[PBEsol ΔSCF on r²SCAN geometries] Al2O3 (amorphous) between the (0001) faces of two ruthenium electrodes, Ru atom (bonded to 1 O at 2.14 Å and 9 Ru at 2.58 to 2.81 Å; in the electrode's outer plane) in a stack (remark: atoms' shifts narrowly missed their lab check; one small model of the interface; the stack has a lower, rebuilt form): Fermi-referenced Ru 3d binding energy of the solid minus the vacuum-referenced value for RuO4 gas = -14.73 eV, Ru 3d core-level shift (CLS) with respect to the mean line inside the electrode = -0.16 eV, initial-state Ru 3d CLS (vs. electrode interior average) = -0.07 eV, final-state contribution to the Ru 3d core-level shift relative to the mean line inside the electrode = -0.09 eV